Ga2NCl (P-6m2) was studied in rVV10, where its enthalpy of formation equals -0.4 eV atom⁻¹.